Simulation summary

| crystal | symmetry | theory | remark | result | observed |
|---|---|---|---|---|---|
| LaTiO$_3$ | Imma | DFT (r2SCAN) | - | site magnetic moment (max.) 0.62 μ_B; magnetization 0.19 T; spin polarization ratio at the Fermi energy (absolute value) 98 %; lowest energy among non-FM spin configurations, referenced to FM 7 meV per magnetic atom | LaTiO3 (orthorhombic, Pnma): ordered moment 0.46 μB (for Ti); LaTiO3 (phase not stated): saturation moment per atom 0.0014 μB (polycrystal, 4.2 K, weak ferromagnet, approximate value) |
| Li$_{10}$Fe$_9$O$_{19}$ | P$\bar{1}$ | r2SCAN+U | - | site magnetic moment (max.) 3.95 μ_B; lowest energy among non-FM spin configurations, referenced to FM -76 meV per magnetic atom | - |
| Ba$_2$CuO$_2$(CO$_3$) | P$\bar{4}$2$_1$m | DFT (r2SCAN) | - | site magnetic moment (max.) 0.49 μ_B; magnetization 0.00 T; lowest energy among non-FM spin configurations, referenced to FM -56 meV per magnetic atom | - |
| BaV3S6I2 | P321 | DFT (r2SCAN) | the magnetic order is undecided | site magnetic moment (max.) 0.92 μ_B; magnetization 0.10 T; lowest energy among non-FM spin configurations, referenced to FM 0.0 meV per magnetic atom | - |
| YCo$_4$Ni | P6/mmm | DFT-PBE | - | site magnetic moment (max.) 1.57 μ_B; magnetization 0.85 T; spin polarization ratio at the Fermi energy (absolute value) 76 %; lowest energy among non-FM spin configurations, referenced to FM 23 meV per magnetic atom | - |
| Ba$_2$MnAs$_2$ | Ibam | DFT-PBE | - | site magnetic moment (max.) 3.65 μ_B; magnetization 0.00 T; lowest energy among non-FM spin configurations, referenced to FM -271 meV per magnetic atom | - |
| Cs$_3$CoS$_3$ | P6$_3$/m | DFT (r2SCAN) | - | site magnetic moment (max.) 2.51 μ_B; magnetization 0.00 T; lowest energy among non-FM spin configurations, referenced to FM -2.1 meV per magnetic atom | - |
| Fe$_3$Co$_3$Pd$_2$ | R$\bar{3}$m | DFT (r2SCAN) | - | site magnetic moment (max.) 3.16 μ_B; magnetization 1.79 T; spin polarization ratio at the Fermi energy (absolute value) 58 %; lowest energy among non-FM spin configurations, referenced to FM 175 meV per magnetic atom | - |